Simulation summary

According to HISS, ScNi5 (space group #216) has an electronic density of states near the Fermi level (within about 0.2 eV) of 0.670 states/eV per atom.